1. tetragonal Sc2TeSe (space group P4/mmm, #123): RPA@r2SCAN alloy formation enthalpy from the Fm-3m parent compounds ScSe and ScTe 66.97 meV/atom